Simulation summary

crystal  space group  case  theory  remark  result
zinc-blende gallium antimonide  -  F-for-Sb substitution  DFT-HSE06  a charge may not be stable  highest stable charge 2 e
zinc-blende aluminum arsenide  -  C-for-As substitution  r²SCAN with HSE06 band edges  this method missed its lab check  highest stable charge 0.00 e; lowest stable charge -1 e
anatase (titanium dioxide)  -  La-for-Ti substitution  DFT-HSE06  a further charge may be stable; not checked against measurements  highest stable charge 3 e; lowest stable charge -1 e
α-AlF3  R-3c  As on F's site  DFT-HSE06  a further charge may be stable  highest stable charge 4 e; lowest stable charge -2 e
alpha-germanium telluride  -  O-for-Te substitution  r²SCAN+rVV10 with HSE06 band edges  a further charge may be stable; this method missed its lab check  highest stable charge 0.00 e
carbon  Fd-3m, no. 227  Mo interstitial  DD-RSH-CAM  a lower state may be missing; this method missed its lab check  highest stable charge 1 e; lowest stable charge -1 e
HZO  Cmmm, no. 65  P-for-O substitution, Wyckoff 4g, CN = 1 (Hf) + 2 (Zr), ⟨d⟩ = 2.10 Å  DFT-HSE06  a further charge may be stable; not checked against measurements  highest stable charge 5 e; lowest stable charge -1 e
zinc telluride  F-43m, no. 216  Ru interstitial  DD-RSH-CAM  a lower state may be missing; a charge may not be stable; a further charge may be stable; this method missed its lab check  highest stable charge 2 e; lowest stable charge -2 e
zinc-blende indium antimonide  F-43m, no. 216  Cu-for-In substitution  DD-RSH-CAM  a further charge may be stable; this method missed its lab check  highest stable charge 0.00 e
orthorhombic PZO  -  Al-for-Pb substitution, 4h lattice site, first shell of 8 O atoms, mean neighbour separation 2.73 Å  DD-RSH-CAM  a lower state may be missing; a further charge may be stable; this method missed its lab check  highest stable charge 1 e; lowest stable charge -1 e
tetragonal perovskite BTO  -  H interstitial  DFT-HSE06  the perfect host is probably unstable at 0 K; a lower state may be missing  highest stable charge 1 e; lowest stable charge 0.00 e
magnesium aluminate spinel  Fd-3m, no. 227  Fe-for-Al substitution  r²SCAN with HSE06 band edges  a further charge may be stable; this method missed its lab check  highest stable charge 2 e; lowest stable charge -1 e
wurtzite aluminum nitride  -  P-for-Al substitution  DD-RSH-CAM  a further charge may be stable  highest stable charge 2 e
α-molybdenum ditelluride  -  Hf-for-Mo substitution  r²SCAN+rVV10 with HSE06 band edges  -  highest stable charge 0.00 e; lowest stable charge -2 e
zinc-blende GaP  F-43m  Cu on Ga's site  DFT-HSE06  a further charge may be stable; this method missed its lab check  highest stable charge 0.00 e; lowest stable charge -2 e
4H-silicon carbide  -  Ru interstitial  DD-RSH-CAM  a lower state may be missing; a further charge may be stable; this method missed its lab check  highest stable charge 2 e; lowest stable charge -2 e